Computed values

HSE06 gives V(N) in orthorhombic BH7LiN [Pnma, no. 62] a transition level above valence band (+1/-1) of 4.44 eV and a transition level below conduction band (+1/-1) of 2.94 eV.

r²SCAN gives the cubic CuGaRh2 (111) surface [Fm-3m, no. 225] (outermost layer Ga, subsurface Rh and, on the other side, outermost layer Rh, subsurface Cu) a mean surface energy of 2.39 J/m² and a mean tensile surface stress averaged over directions of 1.3 N/m.

r²SCAN with HSE06 band edges gives Ga(Ti) in monoclinic Ga4O8Ti [C2/m, no. 12] (at the allowed chemical potentials that minimize its formation energy) a formation energy with Fermi level at valence band top (charge +1) of 1.39 eV, a formation energy with Fermi level at valence band top (charge 0) of 1.64 eV and a formation energy with Fermi level at valence band top (charge -1) of 2.86 eV.

r²SCAN+U gives the (100) surface of FeAlO(PO4) [P21/c] (ending in Fe over O, from the bulk band edges) an ionization potential of 6.19 eV.

r²SCAN+rVV10 gives the orthorhombic Cd2HgS3 (100) surface [Cmc21, no. 36] (outermost layer CdS, subsurface HgS) an outer atoms move out from slab middle (Cd) of -0.48 Å and an outer atoms move out from slab middle (S) of 0.18 Å.

r²SCAN+rVV10 gives the monoclinic CuI2O6 (100) surface [P21/m, no. 11] (outermost layer O, subsurface I and 4 O, from the bulk band edges) an electron affinity of 5.81 eV.

r²SCAN gives the orthorhombic Al2BaInMg (011) surface [Imm2, no. 44] (outermost layer half a layer of Ba, subsurface Al and, on the other side, outermost layer half a layer of Ba, subsurface Mg) a mean surface energy of 0.84 J/m² and a mean tensile surface stress averaged over directions of 0.9 N/m.

r²SCAN gives the (001) surface of Gd2OSe2 [Pnma] (ending in Se over Gd, Gd, O, Se and Se, from the bulk band edges) an electron affinity of 4.15 eV.

r²SCAN with HSE06 band edges gives N(Sb) in tetragonal Hf2Pt4Sb4Zr [I-42m, no. 121] (Wyckoff position 4e (0, 0, 0.27), at the chemical potential limit most favorable to the defect) (remark: further charges may be stable) a formation energy with Fermi level in mid gap of 5.52 eV.

r²SCAN with HSE06 band edges predicts that Ga(i) in hexagonal GaN3Sr3 [P63/m, no. 176] (at the allowed chemical potentials that minimize its formation energy) (remark: further charges may be stable) has a formation energy with Fermi level in mid gap of 2.05 eV.

r²SCAN+rVV10 gives the monoclinic S2Si (001) surface [P21/c, no. 14] (outermost layer 2 S, subsurface S) a cleavage energy of 11.7 meV/Å² and a tensile surface stress averaged over directions of -0.1 N/m.

r²SCAN predicts that the orthorhombic C2MoY (100) surface [Pnma, no. 62] (outermost layer C, subsurface C and YMo) has a work function of 4.09 eV.

HSE06 gives the trigonal Sb4SiTe7 (0001) surface [P-3m1, no. 164] (outermost layer Te, subsurface Sb, Te and Si, from the bulk band edges) an electron affinity of 4.08 eV.

r²SCAN with HSE06 band edges gives Dy(K) in monoclinic Ge2K2O7Zr [C2/c, no. 15] (remark: further charges may be stable) a zero phonon line (hole capture at charge 0) of 3.39 eV, a relaxation energy (hole capture at charge 0) of 1.49 eV, a mean phonon energy (hole capture at charge 0) of 53 meV, a lower bound on the Huang Rhys factor (hole capture at charge 0) of 28.0, a classical barrier to nonradiative capture (hole capture at charge 0) of 0.60 eV and an emission peak if radiative (hole capture at charge 0) of 1.90 eV.

PBE0 gives the N(O)–Si(Al) center in theta-Al2O3 [C2/m, no. 12] a binding energy (positive if they attract) (N_O(+1) + Si_Al(+1) → N_O–Si_Al(+2)) of -0.51 eV, a binding energy (positive if they attract) (N_O(0) + Si_Al(+1) → N_O–Si_Al(+1)) of 0.30 eV and a binding energy (positive if they attract) (N_O(-1) + Si_Al(+1) → N_O–Si_Al(0)) of 1.31 eV.

r²SCAN+rVV10 predicts that neutral V(As) in chalcopyrite As2SnZn (under arsenic-rich conditions) has a unrelaxed formation energy of 2.79 eV and a change of net moment of 0.8 μB.

r²SCAN gives the (110) surface of BaAlF5 [P212121] (ending in half a plane of F over F) a surface energy of 0.41 J/m2.

r²SCAN gives a dilute P impurity in tetragonal B2CoMg2Rh5 [P4/mbm, no. 127] (remark: it replaces Co; with a chemical potential of -0.5 eV for the replaced atom) a heat of solution from its element of -2.85 eV.

r²SCAN predicts that the cubic FeNi2O4 (100) surface [Fd-3m, no. 227] (outermost layer half a layer of Fe, subsurface Ni2O4) has a work function of 5.63 eV.

HSE06 gives the rhombohedral NiO6PtSr3 (01-12) surface [R-3c, no. 167] (outermost layer O, subsurface Sr, from the bulk band edges) an electron affinity of 1.55 eV.

r²SCAN+rVV10 gives the monoclinic BBiS4Sn (10-1) surface [P21, no. 4] (outermost layer SnS, subsurface 2 S) a tensile surface stress averaged over directions of -0.1 N/m.

r²SCAN with HSE06 band edges gives P(Sn) in chalcopyrite P2SnZn a zero phonon line (hole capture at charge 0) of 1.26 eV, a relaxation energy (hole capture at charge 0) of 0.22 eV, a mean phonon energy (hole capture at charge 0) of 32 meV, a lower bound on the Huang Rhys factor (hole capture at charge 0) of 7.0, a classical barrier to nonradiative capture (hole capture at charge 0) of 1.21 eV and an emission peak if radiative (hole capture at charge 0) of 1.04 eV.

r²SCAN predicts that the (100) surface of cubic BAs [F-43m] (ending in half a plane of As over B, from the bulk band edges) has an electron affinity of 3.78 eV.

DD-RSH-CAM predicts that N(O) in triclinic Bi6CaO20V4 [P-1, no. 2] (Wyckoff site 2i, x = 0.06, y = 0.81, z = 0.42) has a transition level above valence band (+3/+2) of 1.05 eV and a transition level below conduction band (+3/+2) of 3.91 eV.